DFT results

near-interfacial V_O in an amorphous HfO2/InGa3Zn2O8 bilayer, both layers amorphous, 0.2 Å into the amorphous HfO2 from interface 1, total charge +2, reaction: H in the O vacancy + H on a nearby anion → the vacancy + H2 by HISS (remark: one path at one site in one model; an end point may not be fully relaxed; the reactants have a lower arrangement; the products have a lower arrangement; not checked against measurements) -> EFS − EIS -0.22 eV
Si(001)/Si4O5N2 system, Si dangling bond (backed by three Si, a centre of the Pb family) near the interface, 0.9 Å into the Si from interface 1, total charge 0, reaction: Si• + HF → Si-F + H by HISS (remark: one path at one site in one model; the released atom ends up bonded, not free; an end point may not be fully relaxed; the path dips below its start; not checked against measurements) -> EFS − EIS -0.58 eV
regular Si-Si bond near the interface of SiO2 on relaxed Si0.25Ge0.75(001), 0.7 Å into the Si0.25Ge0.75 from interface 2, total charge 0, reaction: Si-Si + H2 → Si-H + H-Si by HISS (remark: one path at one site in one model; not checked against measurements) -> EFS − EIS -0.39 eV
Si dangling bond with two Ge back bonds and one Si back bond near the interface between a HfO2/SiO2 stack and Si0.75Ge0.25(001) strained to the Si lattice constant, 0.6 Å into the Si0.75Ge0.25 from interface 4, the lower (001) face of Si0.75Ge0.25 against SiO2, total charge 0, reaction: Si-H + H′2 → Si-H′ + HH′ by HSE06 (remark: one path at one site in one model; this method missed its lab check) -> EFS − EIS 0.00 eV
a Ga dangling bond (backed by three N) near the interface of Si3N4 on the polar faces of GaN, 0.6 Å into the GaN from interface 1, the Ga face, (0001), of GaN against Si3N4, total charge 0, reaction: Ga-H + HF → Ga-F + H2 by r2SCAN+rVV10 (remark: one path at one site in one model; not checked against measurements) -> EFS − EIS -0.88 eV
a regular In-O bond near the interface of amorphous HfO2 on amorphous InGaZn4O7, 0.7 Å into the amorphous InGaZn4O7 from interface 2, total charge 0, reaction: among the atoms of In-O + HF, a step that breaks Ga-F, Zn-O, Zn-O, Zn-O, O-Hf, Hf-O, Hf-O and O-H and forms Zn-F, Zn-O, Zn-O, O-Hf, O-Hf, Hf-O, Hf-O and O-H by r2SCAN (remark: one path at one site in one model; an end point may not be fully relaxed; may include a change elsewhere in the stack; not checked against measurements) -> EFS − EIS 0.16 eV
threefold-coordinated Si atom (O_3≡Si•) near the interface of SiO2 on polar 4H-SiC faces, 4.6 Å into the amorphous SiO2 from interface 1, the Si face, (0001), of 4H-SiC against SiO2, total charge 0, reaction: Si• + H2O → Si-OH + H by r2SCAN+rVV10 (remark: one path at one site in one model; not checked against measurements) -> EFS − EIS -0.49 eV
Si dangling bond back-bonded to three O atoms near the Si(001)/SiO2 interface, model 3, 3.6 Å into the amorphous SiO2 from interface 2, total charge 0, reaction: Si-H + HF → Si-F + H2 by HSE06 (remark: one path at one site in one model; not checked against measurements) -> EFS − EIS -0.84 eV
unsaturated bond on a Ge atom bonded to three other Ge atoms, close to the interface of Al2O3 on Ge(001), 0.7 Å into the Ge from interface 1, the upper (001) face of Ge against Al2O3, total charge 0, reaction: Ge-H → bare Ge + H in a nearby bond by HISS (remark: one path at one site in one model; the bonds that change differ from those named; may include a change elsewhere in the stack; not checked against measurements) -> EFS − EIS 1.09 eV
C DB backed by three Si atoms near the 4H-SiC(0001)/Al2O3 interface, 1.0 Å into the 4H-SiC from interface 2, the C face, (000-1), of 4H-SiC against Al2O3, total charge 0, reaction: among the atoms of C• + H2, a step that breaks C-H and Al-H and forms C-H, Al-H and Al-H by HISS (remark: one path at one site in one model; the dangling bond's spin starts on another atom; an end point may not be fully relaxed; the path dips below its start; the same calculation in HSE06 missed its lab check) -> EFS − EIS -0.59 eV
Ge DB with Ge_2O backbonding near the GeO2/Ge(001) interface, 0.9 Å into the Ge from interface 1, total charge 0, reaction: Ge-H + H′2 → Ge-H′ + HH′ by RPBE (remark: one path at one site in one model; an end point may not be fully relaxed; the path dips below its end; not checked against measurements) -> EFS − EIS -0.26 eV
HfO2/SiO2/Si(110), Si dangling bond (backed by three Si, a centre of the Pb family) near the interface, 0.7 Å into the Si from interface 1, the upper (110) face of Si against SiO2, total charge 0, reaction: Si• + H2 → Si-H + H by RPBE (remark: one path at one site in one model; the end was held apart, and is no minimum; the same calculation in HSE06 missed its lab check) -> EFS − EIS 1.12 eV
regular Al-O bond near the interface of Al2O3 on GaN(0001), 1.6 Å into the amorphous Al2O3 from interface 1, the Ga face, (0001), of GaN against Al2O3, total charge 0, reaction: among the atoms of Al-O + HF, a step that breaks O-Al, Al-O and O-Al and forms Ga-O, O-Al, O-Al, O-Al, Al-O and Al-F by r2SCAN (remark: one path at one site in one model; not checked against measurements) -> EFS − EIS -0.22 eV
unsaturated bond on a Ga atom bonded to three N atoms, close to the interface of SiO2 on GaN(1-100), 0.7 Å into the GaN from interface 1, total charge 0, reaction: Ga• + H2 → Ga-H + H by LC-ωPBE (remark: one path at one site in one model; the end was held apart, and is no minimum; not checked against measurements) -> EFS − EIS 0.81 eV
near-interfacial V_O in an amorphous HfO2/SiO2 bilayer, both layers amorphous, 0.6 Å into the amorphous HfO2 from interface 2, total charge +1, reaction: H in the O vacancy → the vacancy + H on a nearby anion by HSE06 (remark: one path at one site in one model; an end point may not be fully relaxed; the path dips below its start; the products have a lower arrangement; not checked against measurements) -> EFS − EIS 1.88 eV
N-vacancy defect near the interface between Si3N4 and Si(001), 3.7 Å into the amorphous Si3N4 from interface 1, total charge +1, reaction: the N vacancy + H2 → 2 H on its cations by HISS (remark: one path at one site in one model; not checked against measurements) -> EFS − EIS -1.18 eV
near-interfacial V_O in an amorphous Al2O3/InGa3Zn2O8 bilayer, both layers amorphous, 2.3 Å into the amorphous InGa3Zn2O8 from interface 2, total charge +2, reaction: H in the O vacancy + H on a nearby anion → the vacancy + H2 by HISS (remark: one path at one site in one model; the H2 is bound to the site; may include a change elsewhere in the stack; the end is hardly a minimum; the reactants have a lower arrangement; not checked against measurements) -> EFS − EIS 1.51 eV
regular Al-O bonding site near the all-amorphous interface of Al2O3 on In3GaZn2O8, 0.0 Å into the amorphous Al2O3 from interface 1, total charge 0, reaction: among the atoms of Al-O + H2, a step that breaks In-O, In-O, Zn-O, O-Al, O-Al, Al-O and H-H and forms Ga-H, Ga-O, In-H, Zn-O, Zn-O, O-Al, O-H and Al-O by RPBE (remark: one path at one site in one model; may include a change elsewhere in the stack; not checked against measurements) -> EFS − EIS 0.18 eV
regular Zn-O bonding site near the all-amorphous interface of Al2O3 on InGaZn4O7, 0.1 Å into the amorphous InGaZn4O7 from interface 2, total charge 0, reaction: Zn-O + H2O → Zn-OH + H-O by r2SCAN (remark: one path at one site in one model; the bonds that change differ from those named; an end point may not be fully relaxed; the path dips below its end; not checked against measurements) -> EFS − EIS 0.47 eV
dangling bond of N3≡Ga• type near the Si3N4 interface with both polar faces of Al0.25Ga0.75N, 0.6 Å into the Al0.25Ga0.75N from interface 1, the metal face, (0001), of Al0.25Ga0.75N against Si3N4, total charge 0, reaction: Ga-H + HF → Ga-F + H2 by HSE06 (remark: one path at one site in one model; the bonds that change differ from those named; the start was held apart, and is no minimum; not checked against measurements) -> EFS − EIS -2.45 eV
an O vacancy near the interface of amorphous SiO2 on amorphous InGaZnO4 (model 2), 2.3 Å into the amorphous InGaZnO4 from interface 1, total charge +2, reaction: H in the O vacancy + H on a nearby anion → the vacancy + H2 by r2SCAN (remark: one path at one site in one model; an end point may not be fully relaxed; may include a change elsewhere in the stack; the path dips below its end; the reactants have a lower arrangement; not checked against measurements) -> EFS − EIS 0.94 eV
a Si dangling bond (backed by two N and one O) near the interface of Si2N2O on Si(001), 3.5 Å into the amorphous Si2N2O from interface 1, total charge +1, reaction: among the atoms of Si-H + H on an anion, a step that breaks O-H and forms H-H by r2SCAN (remark: one path at one site in one model; the H2 is bound to the site; the end was held apart, and is no minimum; not checked against measurements) -> EFS − EIS 0.61 eV
As dangling-bond centre with one As, one Ga and one In neighbour near the interface of Al2O3 and As-terminated In0.5Ga0.5As(001), 1.4 Å into the In0.5Ga0.5As from interface 2, the lower As-terminated (001) face of In0.5Ga0.5As against Al2O3, total charge 0, reaction: among the atoms of As• + HCl, a step that breaks As-H and forms As-H by r2SCAN (remark: one path at one site in one model; not checked against measurements) -> EFS − EIS -0.12 eV
regular Al-O bonding site near the all-amorphous interface of ZrO2 on Al2O3, 1.0 Å into the amorphous Al2O3 from interface 1, total charge 0, reaction: among the atoms of Al-O + HF, a step that breaks Zr-F, Zr-F, O-Al, O-H and Al-O and forms O-H, Al-F and Al-F by r2SCAN+rVV10 (remark: one path at one site in one model; an end point may not be fully relaxed; not checked against measurements) -> EFS − EIS -0.15 eV
unsaturated bond on a Si atom bonded to three other Si atoms, close to the interface of HfO2 on Si(001), 0.6 Å into the Si from interface 1, the upper (001) face of Si against HfO2, total charge 0, reaction: among the atoms of Si• + HF, a step that breaks Si-Si, Hf-F and O-H and forms Si-F, Si-H and O-Hf by HSE06 (remark: one path at one site in one model; an end point may not be fully relaxed; the path dips below its end; not checked against measurements) -> EFS − EIS -0.04 eV
a Si dangling bond (backed by two O and one Si) near the interface of SiO2 on Si0.75Ge0.25(110) strained to Si, 1.4 Å into the amorphous SiO2 from interface 1, total charge 0, reaction: Si• + NH3 → Si-NH2 + H by HISS (remark: one path at one site in one model; the released atom ends up bonded, not free; an end point may not be fully relaxed; the path dips below its end; not checked against measurements) -> EFS − EIS -0.42 eV
near-interfacial V_O in an amorphous La2O3/SiO2 bilayer, both layers amorphous, 1.8 Å into the amorphous La2O3 from interface 1, total charge 0, reaction: the O vacancy + H2 → 2 H on its cations by HISS (remark: one path at one site in one model; the products have a lower arrangement; not checked against measurements) -> EFS − EIS -2.58 eV
As dangling bond (backed by two Ga and one As) near the interface of Al2O3 on As-terminated GaAs(001), 1.2 Å into the GaAs from interface 1, the upper As-terminated (001) face of GaAs against Al2O3, total charge +1, reaction: As-H + H in a bond of the channel → bare As + H2 by HISS (remark: one path at one site in one model; the bonds that change differ from those named; an end point may not be fully relaxed; not checked against measurements) -> EFS − EIS 1.70 eV
Si DB with Si_2O backbonding near the Al2O3/Si(001) interface, 0.6 Å into the Si from interface 1, the upper (001) face of Si against Al2O3, total charge 0, reaction: Si• + H2O → Si-OH + H by r2SCAN+rVV10 (remark: one path at one site in one model; the released atom ends up bonded, not free; an end point may not be fully relaxed; the path dips below its start; not checked against measurements) -> EFS − EIS -0.49 eV
near-interface N-Ga3 dangling bond for Al2SiO5 on GaN(0001), 1.1 Å into the GaN from interface 2, the N face, (000-1), of GaN against Al2SiO5, total charge +1, reaction: among the atoms of N-H + H on an anion, a step that breaks N-H, Al-O, O-H, O-Al, Al-O and Al-O and forms N-H, Al-O, O-Al, Al-O, O-Al and O-H by HISS (remark: one path at one site in one model; an end point may not be fully relaxed; the path dips below its start; not checked against measurements) -> EFS − EIS -2.06 eV